{"compound": "CuCrP2S6", "space_group": "C2", "method": "LDA+U", "net magnetic moment μ [μB per atom]": 0.30}
{"compound": "VOCl", "system": "free-standing 2D crystal", "method": "optB86b-vdW", "net magnetic moment μ [μB per atom]": 0.67}
{"compound": "BiCrO3", "space_group": "Pnma", "method": "PBE+U", "net magnetic moment μ [μB per atom]": 0.00, "experiment": "BiCrO3 (C2/c): saturation moment per atom = 0.01 μB (in a saturating field, approximate weak net moment of antiferromagnet, below 120 K)"}
{"compound": "Ni6WO12", "space_group": "R-3, no. 148", "method": "PBE+U", "net magnetic moment μ [μB per atom]": 0.32}
{"compound": "FeCoF4", "space_group": "Cmmm, no. 65", "system": "uniaxial strain ε = -2.4% along [010]", "method": "GGA-PBE", "net magnetic moment μ [μB per atom]": 0.21}
{"compound": "NbCrN2", "space_group": "P3m1", "system": "on the lattice of NbVN2", "method": "GGA-PBEsol", "net magnetic moment μ [μB per atom]": 0.31}
{"compound": "HfVS4", "space_group": "P-3m1", "method": "LDA (VWN)", "net magnetic moment μ [μB per atom]": 0.16}
{"compound": "BaLaFeTiO6", "space_group": "F-43m, no. 216", "method": "r²SCAN", "net magnetic moment μ [μB per atom]": 0.50}
{"compound": "Na2CuNiF6", "space_group": "P4mm", "method": "PBE+U", "net magnetic moment μ [μB per atom]": 0.00}
{"compound": "RuCoNi2", "space_group": "R3m, no. 160", "method": "GGA-PBE", "net magnetic moment μ [μB per atom]": 0.52}
{"compound": "Mn3ZnTe4", "space_group": "P-43m", "method": "HSE06", "net magnetic moment μ [μB per atom]": 1.88}
{"compound": "CuF2", "space_group": "Pbca, no. 61", "method": "r2SCAN+rVV10", "net magnetic moment μ [μB per atom]": 0.00}